Simulation summary

Compound, Space group, Method, Result
NaZnP, P4/nmm, DFT-HSE06, electronic dielectric constant 7.63; minimum optical phonon frequency at q = 0 120 cm^-1; ω_max(Γ) with LO–TO splitting 325 cm^-1
CuSbSe2, #62, "a calculation of effective masses (r2SCAN on HSE06+D3's structure, without spin-orbit coupling)", average effective mass of holes 0.43 m₀; electron density-of-states effective mass 0.36 m₀; minimum directional electron effective mass 0.12 m₀; largest principal value of the conduction-band effective mass tensor 1.02 m₀; interband spacing to the next-higher band at the electron band edge 0.31 eV; density of states effective mass of holes mdh 0.75 m₀